Simulation summary

According to ωB97X-D3(BJ), the gas-phase ligand exchange Ir(hfac)(CO)2 + BH3 → IrH(CO)2 + BH2OC(CF3)(CHC(CF3)(O)) (hfac: hexafluoroacetylacetonate) has a Ir-H distance (new bond in the first product) of 1.54 Å, a Ir-H Mayer bond order (new bond in the first product) of 0.97, a Hirshfeld charge on the Ir in the first product of -0.01 e, a B-O distance (new bond in the second product) of 1.55 Å, a B-O Mayer bond order (new bond in the second product) of 1.52 and a Hirshfeld charge on the B in the second product of 0.09 e.